Simulation summary

- (Al, Nb) co-doped SrZrO3 perovskite (1 Al and 1 Nb on Zr sites per 8 f.u.), zero-stress geometry in P-1, lowest-energy atomic arrangement found, axes chosen so that a_pc ≤ b_pc ≤ c_pc: PBEsol on r²SCAN+rVV10 geometries (remark: not checked against measurements) avg. Sr Born effective charge (BEC, aa component) 2.54 e, average Sr Born charge Z* parallel to b 2.54 e, site-averaged BEC of Sr along c 2.52 e, avg. Zr Born effective charge (BEC, aa component) 5.88 e, average Zr Born charge Z* parallel to b 5.89 e, site-averaged BEC of Zr along c 5.98 e